DFT results

r2SCAN-D4//ωB97X-D3(BJ) run on gas-phase oxidative addition MoHCp(CO)2 + NH3 → MoH2(NH2)Cp(CO)2 (remark: the same calculation in ωB97M-V missed its lab check on transition metals' reaction enthalpies; a species has a lower, rearranged form) finished: ΔHr(T = 298 K) = -23.6 kJ mol⁻¹